compound, space group, case, functional, DOS within ~0.4 eV of EF [states/eV per atom]
SrAg2Si2, "I4/mmm, #139", "strontium-site lanthanum (La(Sr)), 1 of 5 replaced", DFT-PBEsol, 0.304